First-principles data

## Lu3Co2Zn (space group P4/mmm), lattice parameters set to Y3Co2Zn values
GGA-PBEsol results
single-crystal elastic constant C13: 37.17 GPa
single-crystal elastic constant C33: 111.9 GPa
single-crystal elastic constant C44: 39.43 GPa
largest on-site spin moment: 0.597 Bohr magnetons
Poisson's ratio (Hill): 0.233
polycrystalline P-wave velocity: 3.451 km s⁻¹